Calculated properties

Calculations on GeSi2 (I41/amd) (+2.4% biaxial strain in the (001) plane) with DFT (LDA) (remark: doubtful: the gap is so narrow that the bands may be crossed or inverted) yield a calculated direct gap E$_g$,dir of 0.018 eV. Calculations on Na2SnF6 (P-31m) (on the lattice of Na2TiF6) with SCAN0 yield a calculated direct gap E$_g$,dir of 9.181 eV. Calculations on cubic Be$_3$ZnSe$_4$ (P-43m) with GLLB-SC yield a calculated direct gap E$_g$,dir of 4.404 eV. With hybrid DFT (HSE06), we obtain for InAl2BN4 (P-42m) (at 7.5 GPa) a calculated direct gap E$_g$,dir of 3.523 eV. With mBJ, we obtain for perovskite KZnF3 (Pm-3m) (-1.5% biaxial strain in the (001) plane) a calculated direct gap E$_g$,dir of 9.026 eV. With DD-r²SCANH+SOC, we obtain for tetragonal lanthanum vanadate (I4$_1$/amd) (at 4.5 GPa) a calculated direct gap E$_g$,dir of 5.715 eV. With DD-r²SCANH, we obtain for ScAgSeTe (R-3m) (at 0.5 GPa) a calculated direct gap E$_g$,dir of 1.992 eV. With hybrid DFT (HSE06), we obtain for NaBrF2 (P63/mmc) (at 4 GPa) a calculated direct gap E$_g$,dir of 2.920 eV.